InTeI, two-dimensional structure, εxx = +3%, other strain components zero, x ∥ shortest lattice vector | HSE06@PBE | calculated bandgap energy 2.63 eV
Ti3Ta3Al2C4 (P-3m1) | MACE-MPA-0 (machine-learned potential) | average volume per atom 12.9 Å³/atom